Formula, Space group, Theory, Bulk modulus [GPa]
half-Heusler HfPtGe, -, r²SCAN, 164
BiInP2S6, R3, r²SCAN, 12
Ca2Cu, Pnma, r2SCAN+rVV10, 26
Ni2MnF6, P4_2/mnm, r2SCAN+U, 114
Ni5Al6O14, Cmmm, r²SCAN, 208
BiRhSe, P2_13, r2SCAN+rVV10, 117
LiHgAsS4, I-4, r2SCAN+rVV10, 34
Ti4ON4, I4/m, PBEsol, 254
Sr4Mg8In3Ga3Al2N16, Cm, r²SCAN, 123
Cu3Zn2Ga, P4/mmm, PBEsol, 132
MnIrAl4, Pmmm, r²SCAN, 134
CuNOF4, Cc, r2SCAN+rVV10, 33
Sr3SnTe4, R-3m, r2SCAN+rVV10, 39
AgTaO3, R-3c, r²SCAN, 182
ScNbN2, P2_1/m, r²SCAN, 257
Lu2O2Se, P6_3/mmc, r2SCAN+rVV10, 133
Be2MnTe3, Imm2, r2SCAN+rVV10, 53
Pd7Se2, P2_1/c, r²SCAN, 145
Zn11SiSb9As, P1, r²SCAN, 59
LiNi6O7, R-3, r2SCAN+U, 190
Ca6ZrO8, Fm-3m, r²SCAN, 108
ScAlB4, P6/mmm, r²SCAN, 200
SrO2, C2/c, r2SCAN+rVV10, 53
ZnSb2O4, P21/c, r2SCAN+rVV10, 48